DFT results

- K$_{2}$CoPdF$_{6}$ (space group P4/mmm): LDA largest local spin magnetic moment μ$_{spin}$ 2.547 Bohr magnetons
- Ni$_{5}$S$_{8}$ (space group C2/m), ε$_{biax}$ = -1% in the (001) plane: PBE volume per atom 15.3 A^3/atom
- PbCdSSe (space group P3m1): HSE06@PBE (remark: doubtful: the gap is so narrow that the bands may be crossed or inverted) calculated energy band gap 0.13 eV
- In2CO (space group P4/mmm), +2% biaxial strain in the (001) plane: PBEsol calculated energy band gap 0.00 eV
- ordered Ge$_{0.9}$Si$_{0.1}$ (space group I$\bar{4}$m2), under +2.4% shear between [001] and [100]: PBEsol ΔE vs. the undeformed cell 2.489 meV atom⁻¹, shearing stress (τ) 1.424 GPa
- Mo$_{7}$CrN$_{8}$ (space group P3m1), ε$_{biax}$ = +3.6% in the (0001) plane: WC (remark: doubtful: the average over energy may be far from the value at the Fermi level itself, and can even change the other way) density of states within about 0.4 eV of the Fermi energy 0.420 states/eV per atom
- tantalum trialuminide (TaAl$_{3}$) (space group I4/mmm), fixed VAl$_{3}$ cell: RPBE density of states within about 0.2 eV of the Fermi energy 0.146 states/eV per atom
- WC-type NbN (space group P-6m2), -0.5% uniaxial strain along [0001]: WC density of states within about 0.2 eV of the Fermi energy 0.122 states/eV per atom